CsCl-type ScCu / DFT (LDA) / mean density of states in a window of roughly ±0.2 eV centred on EF: 0.647 states/eV per atom / mean Fermi speed: 5.032 10⁵ m/s / ħω_p (directional average): 5.359 eV / orientation-averaged ρλ product: 9.268 10⁻¹⁶ Ω m²
Ta3Au (#223), cell parameters taken from Zr3Au / DFT (r2SCAN) / mean density of states in a window of roughly ±0.2 eV centred on EF: 1.401 states/eV per atom